| Crystal | Case | Theory | Remark | E$_{VBM}$ − E$_{vac}$ (top side) [eV] | CBM energy referenced to the top-surface vacuum level [eV] |
|---|---|---|---|---|---|
| 6-layer stack of MoS$_{2}$ in AbA BcB AbA BcB CaC BcB stacking | sites lettered from the bottom, anions in capitals | rev-vdW-DF2 | not checked against measurements | -5.507 | -4.602 |